With DFT-PBEsol, we obtain for Si6C (R3m) (-2.25% uniaxial strain along [11-20]) a mean lateral strain ε$_{lat}$ of 0.532 %.
Calculations on Ru$_{5}$Ir (#187) (+1.6% uniaxial strain along [1-100]) with DFT-PBEsol yield a mean lateral strain ε$_{lat}$ of -0.358 %.
With DFT-r2SCAN, we obtain for MnCo (P-6m2) (-3% uniaxial strain along [0001]) a mean lateral strain ε$_{lat}$ of 0.781 %.
With DFT-PBEsol, we obtain for ordered Hf$_{0.6}$Ti$_{0.4}$N (#166) (-1% uniaxial strain along [0001]) a mean lateral strain ε$_{lat}$ of 0.297 %.
With PBE+D3(BJ), we obtain for Ti3Se2Te4 (P3m1) (+1.5% uniaxial strain along [11-20]) a mean lateral strain ε$_{lat}$ of -0.372 %.
Calculations on Ti$_{2}$CN (#166) (+1.6% uniaxial strain along [0001]) with DFT-PBEsol yield a mean lateral strain ε$_{lat}$ of -0.356 %.
Calculations on SnSiGe2 (R3m) (+1.2% uniaxial strain along [0001]) with DFT-PBEsol yield a mean lateral strain ε$_{lat}$ of -0.237 %.
Calculations on ordered ZnSn$_{0.5}$Ge$_{0.5}$O$_{3}$ (#146) (+1% uniaxial strain along [0001]) with DFT (LDA) yield a mean lateral strain ε$_{lat}$ of -0.222 %.
With rev-vdW-DF2, we obtain for ordered Sn$_{0.75}$Si$_{0.75}$Ge$_{0.5}$C (#156) (-1.5% uniaxial strain along [1-100]) a mean lateral strain ε$_{lat}$ of 0.279 %.
Calculations on KNaAl2Te4 (I422) (+1.5% uniaxial strain along [001]) with DFT-PBEsol yield a mean lateral strain ε$_{lat}$ of -0.275 %.
Calculations on BaNiS$_{2}$ (#129) (+2% uniaxial strain along [001]) with DFT-PBE yield a mean lateral strain ε$_{lat}$ of -0.232 %.
With DFT-r2SCAN, we obtain for Ti$_{2}$Te$_{3}$ (#163) (+0.8% uniaxial strain along [0001]) a mean lateral strain ε$_{lat}$ of -0.212 %.
Calculations on ordered Rb$_{0.5}$K$_{0.5}$NbO$_{3}$ (#123) (+1.6% uniaxial strain along [001]) with DFT-r2SCAN yield a mean lateral strain ε$_{lat}$ of -0.264 %.
Calculations on Sn$_{3}$CGe$_{2}$ (#119) (+1.5% uniaxial strain along [110]) with DFT-PBEsol yield a mean lateral strain ε$_{lat}$ of -0.488 %.
With DFT-PBEsol, we obtain for Ga3AlO6 (R3) (-1.2% uniaxial strain along [1-100]) a mean lateral strain ε$_{lat}$ of 0.362 %.
Calculations on BaSrNBr (#160) (-1.2% uniaxial strain along [0001]) with DFT-PBEsol yield a mean lateral strain ε$_{lat}$ of 0.326 %.
With DFT-r2SCAN, we obtain for ThAl2 (P6/mmm) (+1.2% uniaxial strain along [0001]) a mean lateral strain ε$_{lat}$ of -0.304 %.
With DFT-PBEsol, we obtain for Ta$_{2}$MoCo$_{9}$ (#166) (+1.6% uniaxial strain along [0001]) a mean lateral strain ε$_{lat}$ of -0.358 %.
With DFT-r2SCAN, we obtain for ZrN (P63/mmc) (+1% uniaxial strain along [0001]) a mean lateral strain ε$_{lat}$ of -0.178 %.
With DFT-PBEsol, we obtain for Ba2ZrTiO6 (P4/mmm) (+0.75% uniaxial strain along [110]) a mean lateral strain ε$_{lat}$ of -0.179 %.
Calculations on In$_{2}$Ga$_{5}$P$_{7}$ (#160) (+4.5% uniaxial strain along [1-100]) with DFT-PBEsol yield a mean lateral strain ε$_{lat}$ of -1.040 %.
With DFT-PBE, we obtain for Li$_{2}$MnV$_{3}$O$_{8}$ (#160) (-1% uniaxial strain along [0001]) a mean lateral strain ε$_{lat}$ of 0.228 %.
Calculations on wurtzite aluminium arsenide (-0.75% uniaxial strain along [1-100]) with DFT (LDA) yield a mean lateral strain ε$_{lat}$ of 0.194 %.
With DFT-PBE, we obtain for beta-plumbic oxide (-0.8% uniaxial strain along [110]) a mean lateral strain ε$_{lat}$ of 0.100 %.
Calculations on 2H-tungsten(IV) selenide (-1.6% uniaxial strain along [1-100]) with PBE+D3(BJ) yield a mean lateral strain ε$_{lat}$ of 0.272 %.
With DFT-r2SCAN, we obtain for MgAl$_{2}$CGe (#156) (+1.2% uniaxial strain along [0001]) a mean lateral strain ε$_{lat}$ of -0.230 %.
With DFT-PBE, we obtain for Bi$_{7}$Sb (#160) (+2% uniaxial strain along [0001]) a mean lateral strain ε$_{lat}$ of -0.385 %.
With PBE+D3(BJ), we obtain for ZnCd3Se4 (I-42m) (-2.4% uniaxial strain along [110]) a mean lateral strain ε$_{lat}$ of 1.084 %.
Calculations on GaAlO$_{3}$ (#161) (+2.4% uniaxial strain along [0001]) with DFT-PBEsol yield a mean lateral strain ε$_{lat}$ of -0.473 %.
With DFT-PBEsol, we obtain for ordered Si$_{0.5}$Ge$_{0.5}$O$_{2}$ (#109) (-1% uniaxial strain along [001]) a mean lateral strain ε$_{lat}$ of 0.343 %.
With DFT-PBEsol, we obtain for Mo$_{3}$Mn$_{3}$Pt$_{2}$ (#187) (+2.4% uniaxial strain along [1-100]) a mean lateral strain ε$_{lat}$ of -0.690 %.
Calculations on BaPbZr$_{2}$O$_{6}$ (#123) (-3% uniaxial strain along [110]) with DFT-PBEsol yield a mean lateral strain ε$_{lat}$ of 0.895 %.